When a C vacancy near the interface of nitrided SiO2 on the polar faces of 4H-SiC (3.8 Å into the 4H-SiC from interface 1, the Si face, (0001), of 4H-SiC against nitrided SiO2, at a site bonded to 4 Si) is calculated with HSE (remark: one site in one model; this method missed its lab check), the vertical level above valence band of 4H-SiC (charge +1 to 0) is 2.25 eV, the relaxation energy after the vertical transition (charge +1 to 0) is 0.67 eV, the vertical level above valence band of 4H-SiC (charge 0 to +1) is 0.85 eV, the relaxation energy after the vertical transition (charge 0 to +1) is 0.73 eV and the mass-weighted displacement ΔQ between the charge states (+1/0) is 2.5 amu^½ Å.